First-principles data

GaAlAsSb(11-20) slab (P3m1, trigonal), 6.3 Å slab | PBE | surface energy 0.46 J m⁻²
SiC (R-3m), (11-20) surface, 4.6 Å film | MEAM (force field) | surface energy 3.40 J m⁻² [measured: SiC (phase not stated): mean surface energy 2.8 J/m² (ceramic)]